First-principles data

Task: estimate the HSE06 result for the neutral V_C defect (next to 5 Hf and 1 Ta) in triclinic C7 Hf5 Ta2 in P-1 (cell size N_atoms = 28).
Answer: density of states within about 0.4 eV of the Fermi level 0.180 states/eV per atom

Task: estimate the HSE06 result for the Ca_Ba defect (site 1 of 2) in trigonal Ba3 Hf2 In1 O9 in P-3m1 (1 out of 6).
Answer: density of states within about 0.4 eV of the Fermi level 0.654 states/eV per atom

Q: What does HSE06 give for the neutral V_Al defect in monoclinic Al1 In1 P1 Sb1 in P2₁/m (cell size N_atoms = 32)?
A: The density of states within about 0.4 eV of the Fermi level is 0.271 states/eV per atom.

Q: What does OFR2 give for TaNbMoP3 in Cm?
A: The density of states within about 0.4 eV of the Fermi level is 0.394 states/eV per atom.

Task: estimate the HSE06 result for hexagonal Ni1 S6 Ta3 in P6₃22.
Answer: density of states within about 0.4 eV of the Fermi level 0.244 states/eV per atom, spin polarisation near the Fermi level 22.07 % and largest spin moment on one atom 1.449 μB

Q: What does LDA give for the neutral Te_Y defect (next to 3 Se and 3 Te) in rhombohedral P1 Se3 Te4 Y8 in R-3m (cell size N_atoms = 32)?
A: The density of states within about 0.4 eV of the Fermi level is 0.362 states/eV per atom.

Task: estimate the HSE06 result for Ti6V2CN3 in Cm.
Answer: density of states within about 0.4 eV of the Fermi level 0.442 states/eV per atom

Task: estimate the v2-sregTM result for a neutral B interstitial in Zr2PbO2 in I4/mmm (25-atom cell).
Answer: density of states within about 0.4 eV of the Fermi level 0.318 states/eV per atom

Q: What does HSE06 give for the Si_In defect in orthorhombic B4 In1 P5 in Imm2 (1 out of 5)?
A: The density of states within about 0.4 eV of the Fermi level is 0.081 states/eV per atom.

Task: estimate the HSE06 result for the neutral V_Al defect (site 3 of 3) in tetragonal Al4 La2 Mg1 Zn3 in P-4m2 (cell size N_atoms = 30).
Answer: density of states within about 0.4 eV of the Fermi level 0.341 states/eV per atom

Q: What does PBEsol give for Ga3Al2P3Sb2 in R3m?
A: The density of states within about 0.4 eV of the Fermi level is 0.054 states/eV per atom.

Task: estimate the vdW-DF2 result for the neutral Yᵢ defect in tetragonal P5 Sc1 Y4 in I4/m (cell size N_atoms = 30).
Answer: density of states within about 0.4 eV of the Fermi level 0.264 states/eV per atom

Task: estimate the r²SCAN result for a neutral Sn vacancy (site 2 of 4) in In3Sn5 in Pmmm (32-atom cell).
Answer: density of states within about 0.4 eV of the Fermi level 0.503 states/eV per atom

Task: estimate the PBEsol result for rhombohedral Al1 Au6 Ba2 Mg1 in R-3m.
Answer: density of states within about 0.4 eV of the Fermi level 0.409 states/eV per atom

Q: What does optB86b-vdW give for a neutral Ta-on-W antisite in TaWMo3N5 in P3m1 (40-atom cell)?
A: The density of states within about 0.4 eV of the Fermi level is 0.459 states/eV per atom.

Q: What does PBEsol give for a neutral Zn vacancy in SrCaNiZn in R3m (28-atom cell)?
A: The density of states within about 0.4 eV of the Fermi level is 0.670 states/eV per atom.